Calculated properties

| Formula | Symmetry | System | Functional | Remark | Result |
|---|---|---|---|---|---|
| an isolated pair of neutral Ni and Y atoms | - | lowest electronic state found, spin-unrestricted | scalar-relativistic r²SCAN | - | N↑ − N↓ at 1.2 Å separation 1; N↑ − N↓ at 1.3 Å separation 1; N↑ − N↓ at 1.5 Å separation 1; N↑ − N↓ at 1.6 Å separation 1; N↑ − N↓ at 1.8 Å separation 1; N↑ − N↓ at 2 Å separation 1 |
| surface-fluorinated bixbyite In2O3(111) (F coverage: 3.4 atoms/nm²) | - | reaction InBr* + F* + HBr(g) → InBr2* + HF(g) at a top In atom (originally bonded to 3 O and 3 F), 1.78 nm² supercell | ωB97M-V//r²SCAN+rVV10 | not checked against measurements; a state may be metastable | ΔE of ligand uptake -0.49 eV |
| otherwise H-terminated Si(001)-(2×1) with rebonded SB steps | - | reaction NH3(g) → NH2* + H* (dissociative adsorption) at the two atoms of the upper terrace's last dimer (bare Si and bare Si), 4.73 nm² supercell | rev-vdW-DF2//r²SCAN+rVV10 | not checked against measurements | E_ads before reaction (negative = bound) -1.15 eV; reaction energy from separated reactants to product -2.12 eV |
| free-standing Hf0.5Zr0.5O2 slab (parent phase: antipolar orthorhombic Pbca, orientation: (100), cation layers: 2) | - | indices in the a, b, c = 10.0, 5.2, 5.1 Å setting, Hf/Zr alternating plane by plane, adsorbate-free | one-shot HSE06 on r²SCAN+rVV10 orbitals and geometries | not checked against measurements; the k-mesh can miss a band edge | IP (average of both sides) 8.23 eV; mean electron affinity of the two faces 2.82 eV; theoretical band gap Eg (counting any surface states) 5.4 eV |
| gas-phase dissociative ionization e⁻ + ZrF2(NMe2) → ZrF2 + NMe2⁺ + 2 e⁻ | - | - | CCSD(T)//ωB97X-D3(BJ) | not checked against measurements; a ground state's spin is unsure; the ion is taken intact, though it has a lower isomer | thermodynamic threshold energy at 0 K 13.20 eV |
| Ru(0001) slab with an adatom | - | reaction Ru* + Hacac(g) → Ru(acac)* + 0.5 H2(g) at the added Ru atom (originally bonded to 3 Ru), 1.57 nm² supercell | r²SCAN+rVV10 | not checked against measurements; its electronic state is in doubt | ΔE of ligand uptake -1.86 eV |
| thermal ALD cycle Ir(acac)(CO)2 / purge / N2H4 / purge for Ir on Ir(111) | - | doses: 10 Pa for 2 s then 100 Pa for 10 s, with 5 s purges, acac: acetylacetonate | a mean-field microkinetic model on RPBE//rev-vdW-DF2 (worse than guessing on published processes) | this model missed its lab check; the model has no sink for the precursor's carbon, so any that stays limits growth; no sign that the precursor is stable | highest temperature of the ALD window, scanned from 50 to 400 °C 400 °C |
| Sn in place of one Ta atom 0.8 Å below the Si-terminated TaSi2(10-12) surface | - | Sn relaxes off the site | RPBE on rescaled rev-vdW-DF2 geometries | the same calculation in rev-vdW-DF2 missed its lab check on pure metals | substitutional defect formation energy with chemical potentials from solid α-Sn and solid Ta 1.64 eV |
| isolated Ni⁰–Tl⁰ atom pair | - | lowest-energy state found, with respect to the isolated atoms | scalar-relativistic MP2 | not checked against measurements | E_int at R = 0.8 Å 479.2 eV; E_int at R = 0.9 Å 294.3 eV |
| amorphous Ga2O3 (a-Ga2O3) | - | Ga atom (bonded to 4 O; to 5 O without the defect; 2.35 Å from the defect) at an O vacancy holding two H (charge +2; as one H on metal and a hydroxyl; the missing O was bonded to 4 Ga; nearest metals Ga at 1.8 Å, Ga at 2.1 Å, Ga at 2.2 Å, Ga at 2.4 Å and Ga at 3.3 Å) | r²SCAN | not checked against measurements; a learned potential made the glass; without the cell's charged background, about 0.2 eV higher per unit of positive charge; with the core hole its sign may differ | initial-state gallium 1s core-electron binding energy minus its mean value in the film without defects 0.61 eV; initial-state chemical shift of the Ga 1s XPS binding energy from the same atom's defect-free value 0.53 eV |
| shorted MIM capacitor with a wurtzite AlN(0001) dielectric and Ir(111) electrodes | - | monodomain ferroelectric 8 cation layers thick, fcc Ir constrained to its in-plane lattice, abrupt interfaces | r²SCAN+rVV10 | the same calculation in HSE06 missed its lab check | electron barrier height for polarization directed away from the interface 3.24 eV; conduction-band offset from the electrode Fermi level (P toward the interface) 3.44 eV; φBp at the interface where P points from the electrode into the film 1.69 eV; p-type SBH (polarization into the interface) 1.50 eV |
| electron-impact fragmentation of GeH(OH)3 gas into the cation Ge(OH)3⁺ and the atomic anion H⁻ | - | - | ωB97M-V//ωB97X-D3(BJ) | not checked against measurements | thermodynamic threshold energy at 0 K 10.40 eV |
| LuCuSn | P63/mmc | r2SCAN structure | PBEsol | - | specific Sharvin conductance, (0001) plane 0.233 ×10¹⁵ S/m²; specific Sharvin conductance, (10-10) plane 0.366 ×10¹⁵ S/m²; specific Sharvin conductance, (11-20) plane 0.377 ×10¹⁵ S/m²; specific Sharvin conductance, (10-11) plane 0.361 ×10¹⁵ S/m² |
| isolated Be⁰–Ir⁰ atom pair | - | lowest-lying state found, central collision (b = 0), energy in the centre-of-mass frame | scalar-relativistic r²SCAN | not checked against measurements; lacks spin-orbit coupling, which matters here | turning-point distance for a collision energy of 1 eV 1.437 Å; turning-point distance for a collision energy of 3 eV 1.370 Å; turning-point distance for a collision energy of 10 eV 1.228 Å; turning-point distance for a collision energy of 30 eV 1.023 Å; turning-point distance for a collision energy of 100 eV 0.789 Å |
| low-density non-crystalline InGaZnO4 (mass density 5.24 g/cm³) | - | O atom (neighbours Zn at 1.83 Å (which has 4 O), Zn at 1.95 Å (4 O), In at 2.13 Å (5 O); 2.4 Å from the defect) at interstitial H (charge -1; as H on metal; nearest metals In at 1.8 Å, In at 1.9 Å, Zn at 2.8 Å, Zn at 3.0 Å and Zn at 3.3 Å) | LAK on r²SCAN geometries | such values missed their lab check; a learned potential made the glass; usually not the lowest form at this charge; includes a lasting rearrangement of the glass | ¹⁷O quadrupolar coupling constant C_Q 4.82 MHz; electric-field-gradient (EFG) asymmetry η 0.04 |
| a-HfO2 terminated by OH at an areal density of 6.7 nm⁻² | - | band of the O-H stretch of OH bonded to two Hf (the 2nd highest in wavenumber of 3 such; 2 modes per cell), 1.2 nm² surface cell | rev-vdW-DF2 | such values missed their lab check in r2SCAN+rVV10; one small patch, and a learned potential made the glass | intensity-weighted centroid of the harmonic frequencies 3685 cm⁻¹ |